Simulation summary

MnLa2BaS5 [No. 140] (spins ferromagnetic) was studied in HSE06, where its computed band gap equals 2.0 eV.

CuBaSO [No. 47] (-0.75% uniaxial strain along [001]) was studied in vdW-DF3-opt2, where its volume equals 20 Å³/atom.